First-principles data

wurtzite indium(III) nitride, neutral In-site vacancy, cell size N_atoms = 36 by r²SCAN -> average outward relaxation of the first-neighbor shell around the defect 0.227 angstrom, max. displacement of host atoms 0.290 angstrom
ordered In0.5Al0.5P [P3m1], neutral Al-site vacancy (site 1 of 2), cell size N_atoms = 32 by PBE -> average outward relaxation of the first-neighbor shell around the defect 0.065 angstrom, max. displacement of host atoms 0.122 angstrom